crystal; space group; functional; result
ZrTa4Ir5; No. 123; r2SCAN meta-GGA; "plasma energy ħω_p 6.52 eV; square root of the mean-square Fermi velocity 5.81 ×10⁵ m/s; ρ·λ 7.35 ×10⁻¹⁶ Ω m²; lowest Drude plasma frequency 5.83 eV; ħω_p (max) 6.84 eV; ρλ product along the best axis 6.47 ×10⁻¹⁶ Ω m²"
KNa2MnCl6; No. 1; r2SCAN+U+rVV10; magnetisation μ_0M 0.18 T
C13H16AgBrN2; No. 2; r2SCAN+rVV10; "single-crystal elastic constant C24 -0.4 GPa; single-crystal elastic constant C25 0.8 GPa; single-crystal elastic constant C26 -3.8 GPa; single-crystal elastic constant C34 -1.5 GPa; single-crystal elastic constant C35 1.0 GPa; single-crystal elastic constant C36 -2.4 GPa"
RaBPO5; No. 154; r2SCAN meta-GGA; r2SCAN gap without SOC 6.02 eV